Simulation summary

MgBiS<sub>2</sub>Br, film with its surfaces parallel to the (100) planes, approximately 13 Å thick, indexed in the ordered unit cell, with In on the outermost Bi sites by DFT-HSE06 → electron affinity 3.40 eV
ScAuAgGa (F-43m, cubic), (110) surface, film thickness 9.2 Å by PET-OMAD-S (machine-learned potential) → surface energy 1.08 J/m2
Nb<sub>4</sub>V<sub>3</sub>C<sub>2</sub>N<sub>5</sub> (Imm2, orthorhombic), Ta substitutional on Nb (site 3 of 4), dopant: Ta, 25% by DFT-PBEsol → density of states within about 0.4 eV of the Fermi level 0.589 states/eV per atom, spin polarisation near the Fermi level 8.15 %, net spin moment of the cell 0.777 μB, largest spin moment on one atom 0.686 μB
Rh2NiZn3 (P-3m1), (10-10) surface, 10.8 Å film by DFT-HSE06 → work function 4.51 eV
MgNiZn11 (P-1), neutral Zn vacancy (next to 2 Mg, 1 Ni and 9 Zn), 26-atom cell by DFT-r2SCAN → density of states within about 0.4 eV of the Fermi level 0.284 states/eV per atom
SrSbAsO<sub>6</sub> (P312, trigonal), (11-20) surface, film thickness 5.1 Å by MACE-MPA-0 (machine-learned potential) → surface energy 0.86 J/m2
Pd<sub>2</sub>B (Pnnm, orthorhombic), (010) surface, film thickness 5.1 Å by DFT-r2SCAN (remark: doubtful) → density of states within about 0.2 eV of the Fermi level 0.465 states/eV per atom
Ca<sub>4</sub>PbTe<sub>5</sub> (I4/mmm, tetragonal), (100) surface, film thickness 4.5 Å by DFT-HSE06 → calculated band gap 2.53 eV